| crystal | symmetry | system | method | remark | substitution energy [eV] |
|---|---|---|---|---|---|
| tetragonal VAgGa | P4/nmm | Cr<sub>V</sub>, 1 in every 8 substituted | DFT (r2SCAN) | - | 0.5 |
| trigonal Y<sub>6</sub>RhTe<sub>2</sub> | P31m | Cl<sub>Te</sub>, 1 in every 6 substituted | PET-OMat-S (machine-learned potential) | - | 0.7 |
| vacancy-ordered double perovskite Rb2HfCl6 | Fm-3m | Sc substituting for Hf, 1 in 4 | DFT (r2SCAN) | doubtful | 2.1 |
| NbMoS<sub>2</sub>Se<sub>2</sub> | - | P<sub>S</sub> (next to 1 Mo and 2 Nb) in a sheet, 1 in every 12 substituted | PET-OMAD-S (machine-learned potential) | - | 1.9 |
| D022 NbAl<sub>3</sub> | I4/mmm | Cu<sub>Al</sub> (site 2 of 2), 1 in every 27 substituted | DFT (r2SCAN) | - | 0.8 |
| cubic ZrTi<sub>2</sub>H<sub>4</sub> | Fd-3m | Sn<sub>Ti</sub>, 1 in every 16 substituted | DFT (LDA) | doubtful: it includes the strain energy of another functional's geometry | -0.9 |
| tetragonal NbSiSe | P4/nmm | As<sub>Si</sub>, 1 in every 8 substituted | r²SCAN+D3(BJ) | - | 0.7 |
| gamma-TiCu | - | Ta<sub>Ti</sub>, 1 in every 16 substituted | DFT-PBEsol | - | 0.3 |
| Heusler TiCu<sub>2</sub>Al | - | Ge<sub>Ti</sub>, 1 in every 8 substituted | r²SCAN+SOC | - | 1.9 |
| WTi2VC4 | R-3m | Zr substituting for W, 1 in 4 | hybrid DFT (HSE06) | - | -1.5 |
| orthorhombic WMo<sub>3</sub>Se<sub>4</sub>Te<sub>4</sub> | Pmm2 | In<sub>Mo</sub> (site 3 of 3), 1 in every 6 substituted | r²SCAN+rVV10 | - | 3.6 |
| Ti3Zn3N | Fd-3m | Zr substituting for Ti, 1 in 12 | r²SCAN+SOC | - | 0.1 |
| MgZn4 | C2/m | Al substituting for Zn (site 1 of 2), 1 in 24 | DFT-PBEsol | doubtful | 0.0 |
| V5S4 | I4/m | P substituting for S, 1 in 12 | DFT (r2SCAN) | - | 0.4 |
| cubic LiZrPdIn | F-43m | Pb<sub>In</sub>, 1 in every 8 substituted | optB88-vdW | doubtful: it includes the strain energy of another functional's geometry | 1.0 |
| monoclinic TaMoS<sub>3</sub>Te | P2/m | Sb<sub>Mo</sub>, 1 in every 4 substituted | rVV10 | - | 3.5 |